First-principles data

orthorhombic CoGeTe (space group Pbca), neutral V_Ge center, 24-atom supercell; DFT (r2SCAN); net magnetic moment of the simulation cell (spin only): 2 Bohr magnetons; largest atomic spin magnetic moment: 1.095 Bohr magnetons
rhombohedral Mn3Sn2S2 (space group R-3m), neutral V_Sn center (6-fold site), 28-atom supercell; rev-vdW-DF2+U (remark: doubtful: the moment doesn't fit the electron count, so bands are partly filled on this k-mesh); net magnetic moment of the simulation cell (spin only): 40.35 Bohr magnetons; largest atomic spin magnetic moment: 3.578 Bohr magnetons
orthorhombic Cd3Se2Te (space group Fdd2), As_Se center (site 2 of 3), 1 in every 8 substituted; DFT (r2SCAN); unit-cell parameter a: 8.879 Å; unit cell dimension b: 26.78 Å; c-axis lattice parameter: 12.41 Å; average of the 4 shortest interatomic distances from the doping site: 2.595 Å; ΔV/V (per-atom volumes): -0.326 %
tetragonal RbKCa2Sb2 (space group P4mm), neutral V_Rb center, supercell size: 24 atoms, reference: pure elements; DFT (PBEsol) (remark: doubtful); E_form: 2.26 eV
Ta2Nb2MoSe10 (space group R3m), neutral Ta vacancy (site 2 of 2), 45-atom cell, from the pure elements; SOGGA (remark: doubtful: it includes the strain energy of another functional's geometry); E_form: 4.61 eV
orthorhombic MgSnPAs (space group I212121), Ca_Mg center, 1 in every 10 substituted; r2SCAN+D3(BJ); substitutional energy: -0.40 eV
monoclinic HfTiSe3Te (space group P21/m), Sb_Ti center, 1 in every 4 substituted; HSE06+D3(BJ) (remark: doubtful: the average over energy may be far from the value at the Fermi level itself, and can even change the other way); DOS within ~0.4 eV of E_F: 0.145 states/eV per atom
monoclinic HfTeSe4 (space group C2/m), ultrathin sheet, thickness 1 layer; optB88-vdW; hole effective mass (harmonic mean over directions): 0.250 m_0
orthorhombic YbAgSe2 (space group P212121); HSE03; DOS within ~0.4 eV of E_F: 0.757 states/eV per atom
ScLiHfSe4 (space group Imma); hybrid DFT (HSE06); unit-cell parameter a: 7.766 Å; unit cell dimension b: 7.861 Å; c-axis lattice parameter: 11.07 Å; density ρ: 5.368 g/cm3; mean NN distance: 2.564 Å; average distance from Li to its 4 nearest neighbors: 2.525 Å
orthorhombic La3Ni2Si3 (space group Cmcm); MACE-MPA-0 (machine-learned potential); bulk modulus B_0: 62 GPa
Pb5Sn3S8 (space group Pmm2), neutral Sn-on-Pb antisite (site 1 of 4), 32-atom cell, from the pure elements; DFT (LDA) (remark: doubtful: it includes the strain energy of another functional's geometry); E_form: 0.31 eV
tetragonal Mn2FeNi (space group I-4m2), (100) face, 5.2 Å slab; SOGGA (remark: doubtful: it includes the strain energy of another functional's geometry); E_surf: 3.32 J/m^2
trigonal Sc3Co8Sn (space group P3m1); PBEsol+DMFT; long-time d-shell moment in the paramagnet (maximum over sites): 0.499 Bohr magnetons; largest instantaneous d-shell moment m_inst: 1.515 Bohr magnetons
monoclinic Sc4TiO4Se4 (space group C2/m), (001) face, 16.2 Å slab; HSEsol; work function φ: 5.23 eV
CdAt2 (space group C2/m); v2-sregTM; calculated VBM–CBM gap: 1.66 eV
monoclinic CdHg4ZnS6 (space group Cm), neutral Cu_i center, 36-atom supercell; hybrid DFT (HSE06); calculated max. energy gap near E_F: 0.906 eV; calculated E_gap (HOMO-LUMO): 0.000 eV
La2Ti2O7, film, in (110) orientation,, around 12 Å in thickness, indices relative to the ordered structure's axes, outermost O exchanged for S; LDA+SOC; conduction band minimum below the vacuum level: 3.46 eV
orthorhombic NiCu3 (space group Pmmn), (001) face, 8.6 Å slab; HSE12s; calculated VBM–CBM gap: 0.00 eV [lab value: bulk Cu0.75Ni0.25 (alloy, Fm-3m): band gap = 0 eV (metallic, no gap)]
tetragonal Mg3Au12In (space group P4/mmm), Cd_Au center (site 4 of 5), 1 in every 24 substituted; DFT (PBEsol); DOS within ~0.4 eV of E_F: 0.328 states/eV per atom
AgAu3Sb4Te4 (space group Cm); PET-OMat-S (machine-learned potential) (remark: doubtful: it relaxed to a cell whose proportions differ from the given one's by over 8%); bulk modulus B_0: 24 GPa
monoclinic LaY5N6 (space group C2/m), Sc_Y center (site 2 of 3), 1 in every 20 substituted; PET-MAD-S 1.6 (machine-learned potential); substitutional energy: 0.14 eV
hexagonal AlB2 (space group P6/mmm), Ga_B center, 1 in every 48 substituted; optB86b-vdW; DOS within ~0.4 eV of E_F: 0.127 states/eV per atom
orthorhombic Ta2MoPt5 (space group Cmmm); rev-vdW-DF2; DOS within ~0.4 eV of E_F: 0.586 states/eV per atom